Calculated properties

With r²SCAN, we obtain for LiSrFe₄Si₄ (space group P4/mmm) a largest atomic moment of 1.96 μB, a magnetisation of 0.52 T, a size of the spin polarisation at Fermi level of 46 % and a lead of parallel spins over the best other order of 5.8 meV per magnetic atom.
With r²SCAN, we obtain for Ti₂TaRe (space group F-43m) a largest atomic moment of 1.15 μB, a magnetisation of 0.44 T, a size of the spin polarisation at Fermi level of 22 % and a lead of parallel spins over the best other order of 31.9 meV per magnetic atom.
With r²SCAN, we obtain for CeThOs₄B₄ (space group F222) (remark: the magnetic order is undecided) a largest atomic moment of 0.67 μB, a magnetisation of 0.05 T, a size of the spin polarisation at Fermi level of 53 % and a lead of parallel spins over the best other order of 2 meV per magnetic atom.
Calculations on MnGe3Te4 (space group R3m) with r2SCAN+rVV10 yield a largest atomic moment of 4.44 μB, a magnetisation of 0.00 T and a lead of parallel spins over the best other order of -50 meV per magnetic atom.
With r²SCAN, we obtain for CaMnZnP₂ (space group P2/m) a largest atomic moment of 3.84 μB, a magnetisation of 0.00 T and a lead of parallel spins over the best other order of -275 meV per magnetic atom.
With r²SCAN, we obtain for AlCrO₃ (space group R3c) a largest atomic moment of 2.45 μB, a magnetisation of 0.77 T and a lead of parallel spins over the best other order of 8 meV per magnetic atom.
With r²SCAN, we obtain for Li₂YbTl (space group Fm-3m) (remark: the magnetic order is undecided) a largest atomic moment of 0.17 μB, a magnetisation of 0.03 T, a size of the spin polarisation at Fermi level of 59 % and a lead of parallel spins over the best other order of 1.1 meV per magnetic atom.
With r²SCAN, we obtain for La2MnGaO6 (space group C2/m) a largest atomic moment of 3.23 μB, a magnetisation of 0.00 T and a lead of parallel spins over the best other order of -1.8 meV per magnetic atom.